DFT results

| formula | theory | wavenumber of the lowest-lying optical phonon at the Brillouin zone centre (negative if imaginary) [cm-1] |
|---|---|---|
| half-Heusler NiHfSi | DFT (PBE) | 234.2 |